Computed values

Task: estimate the DFT (LDA) result for Sc2NiAl4Si2 [I4/mmm] (remark: doubtful: it includes the strain energy of another functional's geometry).
Answer: heat of formation -0.62 eV/atom

Q: What does DFT-HSE06 give for TaNb3Au8 intermetallic [Immm, no. 71]?
A: The heat of formation is -0.12 eV/atom.

Q: What does DFT-PBEsol give for Al3As3GaSb [Amm2, no. 38]?
A: The heat of formation is -0.29 eV/atom.

Task: estimate the mBEEF result for strontium calcium nitride (SrCa2N2) [P-3m1, no. 164] (remark: doubtful: it includes the strain energy of another functional's geometry).
Answer: heat of formation -0.73 eV/atom

Task: estimate the AM05 result for CHfNZr [P3m1, no. 156] (remark: doubtful: it includes the strain energy of another functional's geometry).
Answer: heat of formation -1.40 eV/atom

Task: estimate the DFT-PBEsol result for tantalum sulfide (Ta3S4) [P63/m, no. 176].
Answer: heat of formation -1.12 eV/atom

Task: estimate the DFT-PBEsol result for YInBi2 intermetallic [P4/mmm, no. 123].
Answer: heat of formation -0.47 eV/atom

Q: What does DFT-PBEsol give for strontium ruthenium iron oxide (SrRuFeO6) [P312, no. 149] (remark: doubtful)?
A: The heat of formation is -1.61 eV/atom.